Calculated properties

With HSE06@PBE, we obtain for AgAl5Se8 in F-43m a theoretical minimum direct band gap of 1.351 eV.
With RPBE+D3, we obtain for InAlN2 in P3m1 (-0.5% biaxial strain in the (0001) plane) an electron band mass of 0.16 mₑ.
Calculations on a freestanding sheet of germanium selenide (GeSe) (biaxial in-plane strain ε = +2%) with GGA-PBE yield an electron affinity (EA) of 3.54 eV.
Calculations on W3ZrS4Se4 in P-6m2 (under biaxial strain of +1.2% in the (0001) plane) with optB88-vdW yield a DOS near E_F (about ±0.4 eV) of 0.188 states/eV per atom, an elastic strain energy of 3.342 meV per atom and a mean in-plane stress (negative in compression) of 2.272 GPa.